With evGW@r2SCAN, we obtain for orthorhombic C6H9FO4 (#19) a theoretical smallest direct gap of 8.999 eV.
Calculations on tetragonal NbRhAl5 (#123) with PET-OMAD-S (machine-learned potential) yield a shear modulus (Hill average) of 64.34 GPa, a Young's modulus (Hill average) of 164.5 GPa, an elastic constant C11 of 200.5 GPa, an elastic constant C12 of 79.74 GPa, an elastic constant C13 of 82.67 GPa and an elastic constant C33 of 226.1 GPa.